Calculated properties

compound; symmetry; functional; remark; energy of mixing from Ba2HfPbO6 and Ba2SnPbO6 in the P4/mmm structure [meV/atom]
Ba₄HfSnPb₂O₁₂; I4/mmm, tetragonal; r2SCAN meta-GGA; doubtful: it includes the strain energy of another functional's geometry; -7.217